First-principles data

Calculations on Bi2O2(SeO4) (space group Ccce, no. 68) with DFT (r2SCAN) yield a 44 component of the elastic stiffness tensor in Voigt notation of 34.7 GPa, a 55 component of the elastic stiffness tensor in Voigt notation of 38.8 GPa and a 66 component of the elastic stiffness tensor in Voigt notation of 41.4 GPa.